Simulation summary

* 1T-HfS2 (P-3m1), W_{i}, under the most favourable growth conditions for the dopant, Δμ_W = 0 eV relative to the elemental phase: r2SCAN+rVV10 with HSE06 band edges (remark: a lower state may be missing; not converged with the cell's size; not checked against measurements) formation energy with Fermi level at valence band top (charge +4) -2.02 eV
* Si(100) 2×1 with both atoms of every dimer bearing one H, etch step (*Si)2Si(OH)2 + H2O(g) + NH3(g) → (*Si)Si(OH)3 + *SiH + NH3(g) (H2O breaking the Si-Si back bond, with NH3 as the proton's relay; once the site has reacted with 1 H2O), surface unit cell of 1.18 nm²: r2SCAN+rVV10 zero-point correction to the co-adsorption energy of both molecules before reaction 0.20 eV, zero-point correction to the reaction energy (from the separated reactants to the separated products) 0.02 eV
* OH-terminated amorphous SiO2 (4.1 OH nm⁻²), reaction O-H* + Ru(dmbd)(CO)3 → O-Ru(CO)3(dmbd·H)* (Ru(dmbd)(CO)3 = tricarbonyl(2,3-dimethylbutadiene)ruthenium) at a full inhibitor layer of (dimethylamino)trimethylsilane (bound by SiMe3(NMe2) + H* → SiC3H9* + C2H7N; 2.8 per nm²), less one molecule per cell,, 10 Pa gas pressure, 1.45 nm² cell: transition-state theory on ωB97M-V//r2SCAN+rVV10 (remark: not checked against measurements; one patch of a glass that a learned potential made; the slab has a lower form; with estimated vibrations) Arrhenius activation energy of the reaction from the adsorbed state (250 °C) 2.30 eV, log10 of the rate constant of the reaction from the adsorbed state in s⁻¹ (250 °C) -11.1, log10 of the reverse rate constant in s⁻¹ (250 °C) 1.5, log10 of the forward rate per site in s⁻¹, ignoring the reverse reaction (250 °C) -19.5
* SiCl3CH3 adsorbed on the Ru (0001) facet: r2SCAN+rVV10//rev-vdW-DF2 (remark: the same calculation in rev-vdW-DF2 missed its lab check on binding energies) harmonic free energy of adsorption at 10 Pa (200 °C) 0.34 eV, harmonic free energy of adsorption at 10 Pa (300 °C) 0.59 eV, harmonic free energy of adsorption at 10 Pa (400 °C) 0.82 eV
* formation of CO* and O* from CO2* on the Mo/N-terminated β-Mo2N(001) slab: RPBE//rev-vdW-DF2 (remark: the barrier may be too low, as DFT didn't follow the whole path) activation barrier from the adsorbed reactant 0.64 eV, energy of the transition state relative to the gas-phase reactant -0.31 eV
* gas-phase dipolar dissociation e⁻ + S2Cl2 → SCl⁺ + SCl⁻ + e⁻, parent molecule: disulfur dichloride: B2GP-PLYP-D3(BJ)//ωB97X-D3(BJ) (remark: not checked against measurements) thermochemical threshold energy at 0 K 9.69 eV
* a-In-Zn-O (cation ratio In:Zn = 1:3), O atom (bonded to 4 Zn; 2.65 Å from the defect) at an O vacancy holding one H (charge -1; as H on metal; the missing O was bonded to 1 In and 3 Zn; nearest metals Zn at 1.5 Å, Zn at 1.7 Å, Zn at 1.8 Å, Zn at 2.6 Å and Zn at 2.9 Å): HSE06 on r2SCAN geometries (remark: such values missed their lab check; a learned potential made the glass; metals trap two of the electrons, and in HSE06 such forms are almost never as stable as charge +1) quadrupole coupling C_Q of ¹⁷O 4.15 MHz
* amorphous multicomponent oxide with In, Ga and Zn cations in a mole ratio of 3:1:1, O atom (bonded to 2 In and 1 Ga; 2.47 Å from the defect) at interstitial H (charge +1; as a hydroxyl; nearest metals Ga at 2.6 Å, In at 2.6 Å, In at 2.6 Å, In at 3.0 Å and Zn at 3.2 Å): r2SCAN meta-GGA (remark: not checked against measurements; a learned potential made the glass; without the cell's charged background, about 0.2 eV higher per unit of positive charge; with the core hole its sign may differ) initial-state O 1s binding-energy shift (relative to its element's mean in the defect-free film) 0.37 eV, initial-state O 1s binding-energy shift (relative to the same atom without the defect) 0.08 eV
* the aqueous cleavage of the Si-C bond of SiF3-CH3 (a cluster model of a low-k organosilicate) by OH⁻, 6 further explicit waters, etchant at 1 mol/L, associative path: PBE0-D3(BJ)/SMD//B3LYP-D4 (remark: this method missed its lab check) Gibbs energy barrier at 25 °C (largest rise from the reactants or any minimum reached first) 135.0 kJ/mol, log10 of the Eyring rate per bond in s⁻¹ (25 °C, 1 mol/L of etchant) -10.9
* clean Mo(110) surface, reaction Mo(CO)6 → Mo(CO)5* + CO* at a full inhibitor layer of trimethoxy(propyl)silane (bound by Si(nPr)(OMe)3 → SiC5H13O2* + CH2O* + ½ H2; 2.0 per nm²), less one molecule per cell,, 10 Pa gas pressure, 1.54 nm² cell: transition-state theory on optB88-vdW//r2SCAN+rVV10 (remark: not checked against measurements; from a constrained structure, not a true saddle; the inhibitors move aside, over an unknown barrier; with estimated vibrations) log10 of the net rate per site in s⁻¹, ignoring competing reactions (150 °C) 4.1, log10 of the net rate per site in s⁻¹, ignoring competing reactions (250 °C) 3.8, log10 of the net rate per site in s⁻¹, ignoring competing reactions (350 °C) 3.5
* Pt(CH2CHCH) adsorbed on the Pt (111) facet: rev-vdW-DF2 shortest bond from adsorbate Pt to surface Pt 2.56 Å, shortest bond from adsorbate C to surface Pt 2.10 Å, Pt-C bond length within the adsorbate 1.96 Å, C-H bond length within the adsorbate 1.10 Å, longest C-C bond length within the adsorbate 1.47 Å
* anatase TiO2 with 1 Be for Ti and 1 O vacancy in 12 formula units, lowest arrangement found, stress-free, space group Cm: r2SCAN+rVV10 (remark: not checked against measurements) share of O in the valence band edge 0.96, share of Ti in the conduction band edge 0.95, share of O in the conduction band edge 0.05